{"formula": "CoNi3CuAl5 intermetallic", "sg": "P4mm", "case": "Pt-for-Ni substitution (site 1 of 3), 1/12 substitution", "xc": "DFT-PBEsol", "density of states within about 0.4 eV of the Fermi energy [states/eV per atom]": 0.412, "spin polarization near the Fermi level [%]": 2.97, "net spin magnetisation per cell [Bohr magnetons]": 1.482, "maximum spin magnetic moment on a single atom [Bohr magnetons]": 0.415}
{"formula": "orthorhombic Pd2Sn", "case": "Ga-for-Sn substitution, 1/8 substitution", "xc": "DFT-PBEsol", "density of states within about 0.4 eV of the Fermi energy [states/eV per atom]": 0.336}
{"formula": "tin ditelluride (SnTe2)", "sg": "I4/mmm", "xc": "N12", "density of states within about 0.4 eV of the Fermi energy [states/eV per atom]": 0.605}
{"formula": "Mg2TiIr5B2 (magnesium titanium iridium boride)", "sg": "P4/mbm", "case": "Ta-for-Ti substitution, 1/4 substitution", "xc": "DFT-PBEsol", "density of states within about 0.4 eV of the Fermi energy [states/eV per atom]": 0.207}